Computed values

InGaZnO₄ (amorphous, quench rate = 3 K/ps), O atom (neighbours Ga at 1.88 Å (which has 4 O), Ga at 1.89 Å (3 O), Ga at 1.92 Å (4 O); 3.01 Å from the defect) at an O vacancy (charge 0; the missing O was bonded to 1 In and 2 Ga; nearest metals Ga at 1.7 Å, In at 1.9 Å, Ga at 2.4 Å, In at 3.3 Å and Ga at 3.4 Å), broadening width 1 eV, energies corrected to reproduce the experimental peak in ZnO; r2SCAN with half a core hole (remark: not checked against measurements; a learned potential made the glass); O K-edge σ_abs at peak 1 of 2: 0.99 Mb; X-ray absorption cross-section σ at the 2nd of 2 O K-edge peaks: 1.26 Mb